bare Ru(0001), Br atom (bonded to H, and to Ru of the surface) of intact adsorbed HBr, coverage 0.99 per nm²; RPBE ΔSCF on r2SCAN+rVV10 geometries (remark: at best metastable, as a reacted form is lower); Br 3d5/2 binding energy (referenced to the Fermi level, calibrated to one measured line): 70.61 eV